Calculated properties

Within vdW-DF, trigonal AlBAs2 (P-3m1) is found to have a density of states within about 0.2 eV of the Fermi level of 0.391 states/eV per atom.
Within PBE, MnNiAl4 (I4/mmm) is found to have a density of states within about 0.2 eV of the Fermi level of 0.355 states/eV per atom.